Computed values

(100)-oriented Si substrate (2×1, every dimer atom bonded to one H) relative to an amorphous SiO2 substrate (4.1 OH/nm²), initial uptake of trichloro(cyclopentadienyl)hafnium with no inhibitor, precursor pressure at the surface 10 Pa
functional: transition-state theory on HSE06-D3(BJ)//r2SCAN+rVV10 (no better than guessing on published processes)
remark: r2SCAN+rVV10 missed its lab check on sticking probabilities; first steps on ideal surfaces, not a film's selectivity; one patch of a glass that a learned potential made; the limits are for a further step that takes 1 s or no time; the slab has a lower form; this approach missed its lab check on selectivity; uptake on H-terminated Si may be too low; uptake on SiO2 may be too low
log10(uptake rate on H-terminated Si / uptake rate on SiO2) at 150 °C (lower bound): -22.0
log10(uptake rate on H-terminated Si / uptake rate on SiO2) at 250 °C (lower bound): -18.1
log10(uptake rate on H-terminated Si / uptake rate on SiO2) at 350 °C (lower bound): -15.1
upper limit of the log10 uptake rate ratio, H-terminated Si vs. SiO2, at 150 °C: -11.8
upper limit of the log10 uptake rate ratio, H-terminated Si vs. SiO2, at 250 °C: -9.6
upper limit of the log10 uptake rate ratio, H-terminated Si vs. SiO2, at 350 °C: -7.9